DFT results

| crystal | space group | system | functional | E$_{strained}$ − E$_{unstrained}$ [meV/atom] | ⟨σ$_∥$⟩ (tension positive) [GPa] |
|---|---|---|---|---|---|
| NbAs | I41md | -2.4% biaxial strain in the (100) plane | PET-MAD-S 1.6 (machine-learned potential) | 15.08 | -6.014 |
| MgCdSTe | #25 | biaxially strained by -4.5% in the (001) plane | PET-MAD-S 1.6+D3(BJ) (machine-learned potential) | 17.84 | -2.343 |